Calculated properties

| crystal | system | functional | remark | net Ru atom uptake per ALD cycle at 100 °C [atoms/nm²] | net Ru atom uptake per ALD cycle at 200 °C [atoms/nm²] | net Ru atom uptake per ALD cycle at 300 °C [atoms/nm²] |
|---|---|---|---|---|---|---|
| thermal ALD of Ru on Ru(10-11) from Ru(C6H6)(chd), then NH3 | doses: 10 Pa for 2 s then 100 Pa for 10 s, with 5 s purges, chd: 1,3-cyclohexadiene | a mean-field microkinetic model on rev-vdW-DF2 (worse than guessing on published processes) | this model missed its lab check; the model has no sink for the precursor's carbon, so any that stays limits growth; no growth of Ru, with solid C favoured; that may be false, as this functional puts deposition too far uphill | 0.013 | 0.00 | 0.00 |